O-transfer step from adsorbed CH3CCHC(C)O to the Mo(321) surface, CH3CCHC(C)O* → CH3CCHCC* + O* / r²SCAN+rVV10//rev-vdW-DF2 (remark: not checked against measurements) / reaction energy (each species adsorbed separately): -1.62 eV
the reaction CH2CHCCH2* → CH2CCHCH* + H* on Ru(10-15) / r²SCAN+rVV10//rev-vdW-DF2 (remark: not checked against measurements) / reaction energy (each species adsorbed separately): -0.41 eV
Cl-transfer step from adsorbed SiCl(CH3)2 to the W(110) surface, SiCl(CH3)2* → Si(CH3)2* + Cl* / rev-vdW-DF2 (remark: not checked against measurements) / reaction energy (each species adsorbed separately): -0.74 eV
amorphous SiO2 with 4.1×10¹⁴ OH/cm², reaction O-H* + MoCl5 → O-MoCl4* + HCl at a full inhibitor layer of trimethoxy(phenyl)silane (bound by SiPh(OMe)3 + H* → SiC8H11O2* + CH4O; 2.1 per nm²), 1.45 nm² supercell / optB88-vdW//r²SCAN+rVV10 (remark: not checked against measurements; one patch of a glass that a learned potential made; the slab has a lower form) / reaction energy (from the separated reactants to the separated products): 0.30 eV